O_i near the a-Al2O3/bixbyite In2O3(001) interface, 2.7 Å inside amorphous Al2O3 from interface 2, 1×Al + 1×In + 1×O bonding in charge state +2, 2×Al + 2×In in charge state -2 by HSE06 (remark: one site in one model; one charge is only metastable; the defect moves or rebonds away from this site; not converged with the cell's size; its depth differs with its charge; this method missed its lab check) → 0/-1 ionization level above the VBM of bixbyite In2O3 2.67 eV, transition level below conduction band of bixbyite In2O3 (0/-1) -0.07 eV, thermodynamic transition level ε(0/-1) relative to the valence band maximum of amorphous Al2O3 2.32 eV, depth of the (0/-1) defect level below the conduction band edge of amorphous Al2O3 3.12 eV